Simulation summary

## BeSiAsP (space group Cc), element: Be, hole: whole
r2SCAN, with a whole hole results
Be K-edge E_0 (first inflection, FCH): 113.9 eV
position of the lowest-energy peak in the beryllium K-edge X-ray absorption spectrum calculated with a full 1s core hole: 115.7 eV
absorption cross-section at the first Be K-edge peak with a full core hole: 5.490 Mb
position of the most intense feature in the beryllium K-edge spectrum calculated with a full 1s hole: 115.7 eV

## BeAl2S4 (space group I-42m), element: Be, hole: whole
r2SCAN, with a whole hole results
Be K-edge E_0 (first inflection, FCH): 115.4 eV
position of the lowest-energy peak in the beryllium K-edge X-ray absorption spectrum calculated with a full 1s core hole: 116.8 eV
absorption cross-section at the first Be K-edge peak with a full core hole: 10.530 Mb
position of the most intense feature in the beryllium K-edge spectrum calculated with a full 1s hole: 116.8 eV